Computed values

DFT-r2SCAN gives an In atom (bonded to 5 O at 2.09 to 2.31 Å) in amorphous InGaZnO4 (defect-free, melt-quenched sample 8) (remark: such values missed their lab check, which had only other elements; a learned potential made the glass) a quadrupole coupling constant C_Q of ¹¹⁵In of 438 MHz and a ηQ of 0.24.

r2SCAN+rVV10 gives O-deficient, La-doped monoclinic Hf0.5Zr0.5O2 (P21/c), 12.5% of cation sites holding La and 3.12% of O sites empty for charge neutrality (epitaxially strained to the (111) plane of the polar phase at +2% biaxial strain, in its own lowest-energy orientation, single Hf14Zr14La4O62 SQS) an effective coordination number of oxygen of 3.2 and an average first-shell bond length of O of 2.138 Å.

LC-ωPBE-D3(BJ)/SMD//B3LYP-D4 with no outer waters gives the anation of aqueous [VO(H2O)5]²⁺ by F⁻ yielding [VOF(H2O)4]⁺ + H2O (remark: the same calculation in ωB97M-V/SMD missed its lab check; the method's mean absolute error on like measurements is 8.8 log units) a lg K for complex formation at 25 °C of 21.0.

DFT-r2SCAN predicts that a freestanding [110]-oriented nanowire, 0.8 nm in diameter, of IrAl in Pm-3m (16 atoms/cell, cell formula Al8Ir8) has a proportion of bulk bonds up to 3.11 Å long missing from the unrelaxed as-cut structure of 34 % and a fraction of undercoordinated atoms in the ideal bulk-cut structure of 88 %.

LAK gives half-Heusler MgAuSn in F-43m (remark: not checked against measurements) a spin-summed Fermi surface area of 25.7 Å⁻², a vF (Fermi-surface average) of 11.5 ×10⁵ m/s and a DOS at EF of 0.328 states/(eV atom).

HISS gives an interstitial F atom in monoclinic HfO2 in P2_1/c (spin magnetic moments of 2 and 1 μB in charge states +1 and 0, respectively, metastable in charge state 0) (remark: the same atoms are lower as another defect; the host also self-traps holes; from an extrapolated curve; such barriers missed their lab check, and real ones can be far lower) a hole capture barrier Eb (classical, CCD, initial charge state q = 0) of 0.04 eV and an activation barrier for capture of a hole at charge 0, Marcus model of 0.04 eV.

r2SCAN+rVV10//rev-vdW-DF2 predicts that CH3OH* → CH3O* + H* on Rh(111) (remark: not checked against measurements; the slab's lower magnetic state isn't used) has a ΔEr (each adsorbed species calculated separately) of -0.30 eV.

ωB97M-V/SMD//B3LYP-D4 gives aqueous SiF-Si under the dimer of a nine-atom cage cut from Si(100) and capped with H (reactant state, dash marks the bond to be attacked) a Wiberg bond index of the Si–Si bond to the leaving group of 0.96, an intrinsic atomic orbital partial charge on the central silicon atom of 0.60 e, an intrinsic atomic orbital (IAO) charge of the departing silicon of 0.20 e, a highest occupied molecular orbital (HOMO) energy of -8.915 eV and an E_LUMO (possibly a diffuse state) of -0.143 eV.

r2SCAN-D4/SMD//B3LYP-D4 with 12 explicit outer waters predicts that [In(H2O)6]³⁺(aq) + C6H8N3O2⁻(aq) ⇌ [In(C6H8N3O2)(H2O)3]²⁺(aq) + 3 H2O (ligand, in any protonation state: L-histidinate) (remark: the same calculation in ωB97M-V/SMD missed its lab check; the method's mean absolute error on like measurements is 1.9 log units; a structure keeps a stray imaginary mode) has a lg K for complex formation at 25 °C of 12.2.

transition-state theory on rev-vdW-DF2//r2SCAN+rVV10 predicts that the reaction [C7H5O2]* + Ru(EtCp)2 → EtCp* + [C7H5O2]Ru(EtCp) (Ru(EtCp)2 = bis(ethylcyclopentadienyl)ruthenium) at a full inhibitor layer of benzoic acid (bound by PhCOOH + OH* → C7H5O2* + H2O; 0.7 per nm²) on methylated a-SiO2 slab modeling SiOCH, bearing 2.8 Si-CH3 groups and 1.4 OH groups per nm² (1.45 nm² supercell, gas pressure 10 Pa) (remark: not checked against measurements; a higher saddle may lie on the way; from a constrained structure, not a true saddle; one patch of a glass that a learned potential made; the slab may have a lower form; with estimated vibrations) has a log10(k/s⁻¹) from the adsorbed state at 250 °C of -24.5.

PBEsol on HSE06 geometries predicts that a N interstitial adjacent to an interstitial H atom in GaN (charge +1, spin 1/2, about C1 symmetry, nucleus: N with 1 H at 1.03 Å, 1 N at 1.34 Å and 2 Ga at 1.97 to 1.99 Å, part of the defect, 1.34 Å from the atom with the most spin) has an isotropic ¹⁴N hfcc of 1.66 MHz, a nitrogen-14 anisotropic hyperfine parameter (A∥ − a)/2 of 10.9 MHz, a ¹⁴N nuclear quadrupole coupling constant of 2.62 MHz and a site spin magnetisation (Voronoi-cell integration) of 0.172 electrons.

r2SCAN+rVV10 gives a full inhibitor layer of CF3COOH (bound by CF3COOH + NH2* → C2O2F3* + NH3) on a-Si3N4 slab terminated by NH2 (4.3 nm⁻²) and NH (4.3 nm⁻²) (in-plane cell area 1.16 nm², areal density of 3.4 molecules/nm²) (remark: one patch of a glass that a learned potential made; the slab has a lower form) a mean interatomic distance of the O-Si bonds to the surface of 1.70 Å, an average Bader charge on each molecule's largest adsorbed fragment of -0.88 e and an inhibitor-induced change in the dipole moment of the cell, relative to the uninhibited surface, positive if its positive end points away from the surface of -1.35 e Å.

B3LYP-D4/C-PCM predicts that Si–O bond scission in aqueous Si(OH)F2-OSiH3, a molecular model of SiO2, by H2O with the aid of NH3 (1 M etchant, 3 more waters treated explicitly, associative channel) (remark: this method missed its lab check) has a free energy difference at 25 °C between the two points that fix the ωB97M-V barrier (upper minus lower) of 51.9 kJ mol⁻¹.

harmonic transition-state theory on r2SCAN+rVV10//rev-vdW-DF2 predicts that SiF* → F* + Si* on Ru(0001) (remark: the same calculation in rev-vdW-DF2 missed its lab check on barriers) has a log10(kf/s⁻¹) at 200 °C of -6.0, a log10(kf/s⁻¹) at 300 °C of -2.7, a log10(kf/s⁻¹) at 400 °C of -0.3 and a log10 of the reverse rate coefficient in s⁻¹ per surface site at 300 °C, for unit coverages of the reacting species of 8.0.

DFT-r2SCAN gives an interstitial W atom in anatase (TiO2) a QTAIM charge of the W atom with the defect in the +6 charge state of 3.07 e, a QTAIM charge of the W atom with the defect in the +5 charge state of 2.77 e, a QTAIM charge of the W atom with the defect in the +4 charge state of 2.51 e and a QTAIM charge of the W atom with the defect in the +2 charge state of 2.01 e.

ωB97M-V//ωB97X-D3(BJ) gives the gas-phase dissociation TiCl3(NEt2)⁻ → TiCl2(NEt2)⁻ + Cl (remark: not checked against measurements) a ΔE of dissociation at 0 K of 4.94 eV.

DFT-r2SCAN gives an interstitial H atom adjacent to C at the O position in bixbyite In2O3 (charge -1, C1 symmetry, local vibrational mode: the 4th highest of 4, a bend or wag of H across its bond to C) a Δω_harm (¹²C→¹³C at defect C) of -3.8 cm^-1.

LAK on r2SCAN geometries gives the 32 In atoms in amorphous mixed oxide of indium, gallium and zinc in the atomic proportions 4:2:3 (defect-free, melt-quenched sample 5) (remark: such values missed their lab check, which had only other elements; a learned potential made the glass) a mean absolute ¹¹⁵In quadrupolar coupling constant C_Q over all sites of 197 MHz, an average magnitude of C_Q(¹¹⁵In) for the 15 In atoms bonded to 5 O of 207 MHz and an average magnitude of C_Q(¹¹⁵In) for the 16 In atoms bonded to 6 O of 178 MHz.

scalar-relativistic PBE0 gives the Mg + Si system (two neutral atoms in free space) (lowest-energy electronic solution found, vs. two non-interacting atoms) (remark: not checked against measurements) a V(r = 0.35 Å) of 1109.7 eV, a V(r = 0.4 Å) of 810.3 eV, a V(r = 0.45 Å) of 618.5 eV, a V(r = 0.5 Å) of 490.0 eV, a V(r = 0.6 Å) of 288.0 eV and a V(r = 0.7 Å) of 168.9 eV.

PBE0-D3(BJ)/SMD//B3LYP-D4 predicts that the aqueous cleavage of the Ga-O bond of Ga(OH)2(H2O)-OIn(OH)2(H2O) (a cluster model of an oxide of In, Ga, Zn or Sn, such as IGZO or ITO) by H2O2 (keeping its O-O bond) (3 additional explicit H₂O, etchant at 1 mol L⁻¹, path starting with binding of the new group at the metal center) (remark: this method missed its lab check; the change with temperature is unreliable; the metal has fewer neighbors than in many solids, so may react far more easily than its film; the metal may hold too few waters; ωB97M-V's barriers on metals are below measured ones; forms with a further bridge, which can be much lower, were left out) has a decadic logarithm of the Eyring–Polanyi rate per bond in s⁻¹ at 80 °C with etchant at 1 mol dm⁻³ of 6.1.

r2SCAN+rVV10//rev-vdW-DF2 gives Mo(CH2CHCHCH2)3* on Mo(110) (remark: the same calculation in rev-vdW-DF2 missed its lab check; some starts fell apart, so it may be short-lived) an adsorption energy ΔE_ads (exothermic negative) of -6.93 eV and a formation energy E_f with respect to solid molybdenum and gaseous CH4 and H2 of 8.54 eV.

r2SCAN+rVV10//rev-vdW-DF2 predicts that the reaction Ti(N(CH3)2)2Cl* + AlH3Cl* → TiH(N(CH3)2)2Cl* + AlH2Cl* on Al-terminated γ-TiAl(110) (remark: the same calculation in rev-vdW-DF2 missed its lab check; a bond is so stretched that an adsorbate may be little more than its pieces; the slab's lower magnetic state isn't used) has an Ea relative to separately adsorbed reactants of 0.36 eV.

DFT-PBEsol predicts that randomly distributed substitutional Al on Mo sites in Mo2N in I4_1/amd (9% of Mo sites, equivalent to 6.2 per 100 total lattice sites) (remark: the perfect host distorts too; even the perfect host changes shape in PBEsol, so it may not keep this structure) has a typical Al–Al nearest-neighbor distance of 3.18 Å, a typical distance d(Al–N) to the closest N atom of 1.98 Å, a typical distance d(Al–Mo) to the closest Mo atom of 2.71 Å, a typical N–N nearest-neighbor distance of 2.78 Å, a typical distance d(N–Mo) to the closest Mo atom of 2.08 Å and a typical Mo–Mo nearest-neighbor distance of 2.73 Å.

DFT-HSE06 predicts that H at an interstitial site in amorphous In-Ga oxide (In:Ga = 1:5 at. ratio) (remark: a learned potential made the glass; not checked against measurements; in r2SCAN it would probably ionise first at some sites) has a SD over sites of the lowest one-hop barrier, H moving among the metal atoms, q = -1 of 0.31 eV.

ωB97X-D3(BJ) predicts that the transition structure for the gas-phase conversion of C6H5NH2 and Si(NH2)(OSiH3)3 into NH3 and Si(OSiH3)3(NHC6H5) (singlet path; second reactant: a molecular model of an amino group on oxide; surface modeled: silicon oxynitride) has a modulus of the imaginary frequency ω‡ of 1302 cm^-1 and a sum of Hirshfeld charges on the atoms of the first reactant of 0.22 e.

r2SCAN+rVV10 predicts that a Cl atom (bonded to Mo; one of 2 alike) of intact adsorbed MoOCl4 on clean α-Al2O3(0001) surface (θ = 0.73 nm⁻²) (remark: partly dissociated, with a bond stretched by over 18%; a bond of the surface opens) has a d_Cl-Mo of 2.28 Å and a height above the topmost non-hydrogen atom of the adsorbate-free surface of 4.7 Å.

RPBE//r2SCAN+rVV10 gives a neutral As atom on N's site in clean GaN(0001)-2×2 with Ga adatoms (1.05 nm² cell) (remark: r2SCAN+rVV10 missed its lab check) a segregation energy from the sixth atomic layer to the second atomic layer, negative if favourable of -1.65 eV.

harmonic transition-state theory on optB88-vdW//rev-vdW-DF2 predicts that CF2* → CF* + F* on W(110) (remark: the same calculation in rev-vdW-DF2 missed its lab check on barriers; no saddle, as the path falls straight to the products) has a log10(kf/s⁻¹) at 200 °C of 12.9, a log10(kf/s⁻¹) at 300 °C of 12.8, a log10(kf/s⁻¹) at 400 °C of 12.8 and a log10 of the reverse rate coefficient in s⁻¹ per surface site at 300 °C, for unit coverages of the reacting species of -8.5.

r2SCAN+rVV10 gives a full inhibitor layer of trimethoxy(propyl)silane (bound by Si(nPr)(OMe)3 → SiC6H15O3* + ½ H2) on Cu(111) (clean surface) (in-plane cell area 1.48 nm², areal density of 2.0 molecules/nm²) (remark: the full layer is bonded otherwise than a lone molecule; the full layer is unfavourable at 200 °C and 100 Pa; this layer may not form) a mean interatomic distance of the C-Cu bonds to the surface of 2.05 Å, an average Bader charge on each molecule's largest adsorbed fragment of -0.44 e and an inhibitor-induced change in the dipole moment of the cell, relative to the uninhibited surface, positive if its positive end points away from the surface of 1.41 e Å.

RPBE on rescaled rev-vdW-DF2 geometries gives O in place of one Ti atom 4.6 Å below the Si/Ti-terminated C54-TiSi2(131) surface (axes a < b < c, O relaxes off the site) (remark: the same calculation in rev-vdW-DF2 missed its lab check on pure metals) an E_sub (O from H2O(g) − H2(g), Ti to Ti(s)) of 3.71 eV.

DFT-r2SCAN gives Ca-doped polar orthorhombic ZrO2 (Pca2₁) with Ca on 3.12% of cation sites and charge-compensating vacancies on 1.56% of O sites ((001) film, biaxial strain ε = 0%, one quasi-random cation arrangement in a Zr31CaO63 cell) (remark: not checked against measurements) a mean static k value at fixed strain of 25.8, an out-of-plane static dielectric constant at fixed strain of 28.4, an orientationally averaged ε∞ of 4.96, a clamped static relative permittivity along a (long axis) of 21.8, a static relative permittivity εr along the b axis at constant strain of 27.3 and a static dielectric constant parallel to the polarization axis c at constant strain of 28.4.

ωB97M-V without VV10//ωB97X-D3(BJ) predicts that gaseous BH(NH2)2 (name: diaminoborane) (remark: not checked against measurements) has an isotropic static electronic polarizability of 5.24 Å³.